Simulation summary

formula	symmetry	system	theory	remark	result
Al2Se5	I4/m	+1% biaxial strain in the (001) plane	r2SCAN+D3(BJ)-ATM	without LO-TO splitting	maximum zone-center phonon frequency (no LO-TO splitting) 419 cm⁻¹
cubic MnSn<sub>4</sub>	Im-3m	-	PBEsol	-	net magnetic moment μ 0.7 μB per atom